r2SCAN+rVV10 predicts that the reaction SnCl4 → SnCl3* + Cl* (opening one of the surface's Si-O bonds) on dried amorphous SiO₂ surface exposing strained Si sites (free OH density 1.4 nm⁻²) (simulation cell cross-section 1.45 nm²) (remark: an unconfirmed saddle; one patch of a glass that a learned potential made; the slab has a lower form) has a Bader charge of the reacting Si atom at the transition state of 3.31 e, a Bader charge of the reacting O atom at the transition state of -1.62 e, a Bader charge of the reacting Sn atom at the transition state of 2.13 e and a Bader charge of the reacting Cl atom at the transition state of -0.54 e.